DFT results

1. KTi4C3O2 [#166]: r2SCAN volume 11 Å³ per atom
2. Li2Fe3Ni9Si4P3 [#174]: r2SCAN formation energy -0.5 eV per atom
3. Ca2RhAg [#225]: r2SCAN formation energy -0.3 eV per atom
4. barium diuranate (BaU2O7) [#141]: r²SCAN+U volume 15 Å³ per atom
5. Hg4Cd6S9 [#5]: r2SCAN volume 26 Å³ per atom
6. Gd3YSbAs3 [#221]: r2SCAN shear modulus 50 GPa, Young's modulus 122 GPa
7. Ac2ThO4I2 [I4/mmm]: HSE06 calculated band gap 4.9 eV
8. YIn3Cl6 [#148]: r²SCAN+rVV10 volume 32 Å³ per atom
9. Hf2GeSiSe2 [P4/nmm]: r2SCAN formation energy -1.1 eV per atom
10. CsAg4BaTe4 [#123]: r²SCAN+rVV10 calculated band gap 0.0 eV
11. FeNbBr8 [Cmcm]: r²SCAN+rVV10 volume 31 Å³ per atom
12. Y2HfTaN5 [#8]: PBEsol calculated least direct gap 1.02 eV